Computed values

PBE gives a 2D form of ordered In0.5Ga0.5S0.5Se0.5 (strained -0.75% along both in-plane axes) (remark: doubtful) an ionization potential of 5.9 eV.

PBEsol predicts that a sheet of PbSe (-0.5% uniaxial strain in its plane, at right angles to a shortest lattice vector) has an ionization potential of 4.4 eV.

optB88-vdW gives a 2D form of PtSe4Sn (strained +2.25% along both in-plane axes) an ionization potential of 5.8 eV.

rev-vdW-DF2 gives a 2D form of ordered Sn0.5Ge0.5S0.25Se0.75 (strained +1% along both in-plane axes) (remark: doubtful) an ionization potential of 4.4 eV.

PW91 gives a sheet of WMoTe4 an ionization potential of 4.9 eV.

HSE06 predicts that a 2D form of Sb2SnTe4 (remark: doubtful: the step to a band edge, which was taken from another method's bands, may not hold here) has an ionization potential of 5.1 eV.

HSE06@PBE predicts that a 2D form of SeTeW (strained +3% along both in-plane axes) (remark: doubtful) has an ionization potential of 4.8 eV.

PBE predicts that a 2D form of CuBr (cuprous bromide) (in the CuI lattice) has an ionization potential of 5.2 eV.